At the r2SCAN+U level, orthorhombic CuO6Pd2Pt [Cmmm, orthorhombic] shows a copper site moment of 0.65 Bohr magnetons.
At the r2SCAN level, tetragonal CaMg2NiSr [P4/mmm, tetragonal] shows a strontium site moment of 0.12 Bohr magnetons and a nickel site moment of 0.23 Bohr magnetons.
At the r2SCAN+U+rVV10 level, monoclinic Cl6CrIn2K [P21/c, monoclinic] shows a chromium site moment of 2.74 Bohr magnetons.
According to r2SCAN, PdPt4Cu [P4/mmm] has a palladium site moment of 0.26 Bohr magnetons and a copper site moment of 0.03 Bohr magnetons.
According to r2SCAN, tetragonal CoZn4Zr5 [P4/mmm, tetragonal] has a cobalt site moment of 1.65 Bohr magnetons.
At the r2SCAN+U+rVV10 level, rhombohedral Br8Co2MnRb [R-3, rhombohedral] shows a cobalt site moment of 2.61 Bohr magnetons and a manganese site moment of -4.34 Bohr magnetons.
At the r2SCAN level, tetragonal Fe4MnTi5 [P4/mmm, tetragonal] shows a manganese site moment of 1.09 Bohr magnetons.
According to r2SCAN, Na6AgF12 [R-3] has a silver site moment of 0.96 Bohr magnetons.
According to r2SCAN+U, trigonal AgCl6PuSn [P-31c, trigonal] has a plutonium site moment of 4.73 Bohr magnetons.
According to r2SCAN, cubic Cs2IrO6Sr [Fm-3m, cubic] has an iridium site moment of 0.33 Bohr magnetons and an oxygen site moment of 0.05 Bohr magnetons.
According to r2SCAN, tetragonal MoNiPt6 [P4/mmm, tetragonal] has a molybdenum site moment of 0.35 Bohr magnetons.
At the r2SCAN+U level, Sr3CaMn2FeO10 [I4mm] shows an iron site moment of 3.44 Bohr magnetons.
At the r2SCAN level, MnRhTe [F-43m] shows a manganese site moment of 4.06 Bohr magnetons and a tellurium site moment of -0.05 Bohr magnetons.
According to r2SCAN+rVV10, rhombohedral Cr2GeMnTe6 [R3, rhombohedral] has a manganese site moment of 3.93 Bohr magnetons.
According to r2SCAN, monoclinic LaSc3Y [C2/m, monoclinic] has an yttrium site moment of 0.09 Bohr magnetons.
According to r2SCAN, Mo2Cr3C2 [C2/m] has a molybdenum site moment of -0.06 Bohr magnetons.
At the r2SCAN level, TiCoPtAl [F-43m] shows a titanium site moment of 0.15 Bohr magnetons, a cobalt site moment of 1.69 Bohr magnetons and a platinum site moment of 0.20 Bohr magnetons.
At the r2SCAN+rVV10 level, AuF5 [C2/c] shows a gold site moment of 0.10 Bohr magnetons.
According to r2SCAN, tetragonal La5Sc4Sn4 [I4/m, tetragonal] has a scandium site moment of 0.33 Bohr magnetons and a tin site moment of -0.06 Bohr magnetons.
According to r2SCAN, PaTi6Sn4 [R-3m] has a protactinium site moment of -0.88 Bohr magnetons and a titanium site moment of 0.74 Bohr magnetons.
According to r2SCAN+U, monoclinic Ag2F8FePb [P2/m, monoclinic] has a silver site moment of -0.31 Bohr magnetons and an iron site moment of 4.08 Bohr magnetons.
At the r2SCAN level, monoclinic Eu2O7V2 [C2/m, monoclinic] shows a europium site moment of 6.47 Bohr magnetons and a vanadium site moment of 0.28 Bohr magnetons.
At the r2SCAN level, cubic CaInNi4 [F-43m, cubic] shows a nickel site moment of 0.20 Bohr magnetons.
According to r2SCAN+U, Tl3UCl7 [P1] has a uranium site moment of 1.88 Bohr magnetons.
According to r2SCAN, orthorhombic H2Na3O6Pu [Fdd2, orthorhombic] has a plutonium site moment of 1.00 Bohr magnetons.
According to r2SCAN, monoclinic CoFe2Se4 [Cm, monoclinic] has a cobalt site moment of 1.29 Bohr magnetons.
According to r2SCAN, CrCoAs2 [P-3m1] has a chromium site moment of 2.91 Bohr magnetons, a cobalt site moment of 0.56 Bohr magnetons and an arsenic site moment of -0.14 Bohr magnetons.
According to r2SCAN, cubic GaMnNb6 [Pm-3, cubic] has a niobium site moment of -0.25 Bohr magnetons and a manganese site moment of 3.17 Bohr magnetons.
At the r2SCAN level, CrPd14Ga [P4/mmm] shows a chromium site moment of 3.28 Bohr magnetons.
At the r2SCAN level, tetragonal NiRhSnTi [I-4m2, tetragonal] shows a titanium site moment of 0.22 Bohr magnetons, a nickel site moment of 0.57 Bohr magnetons and a rhodium site moment of 0.20 Bohr magnetons.
According to r2SCAN, hexagonal La5Si3 [P63/mcm, hexagonal] has a silicon site moment of -0.03 Bohr magnetons.
According to r2SCAN, monoclinic LiNa2O6Pt2 [C2/m, monoclinic] has a platinum site moment of 0.16 Bohr magnetons.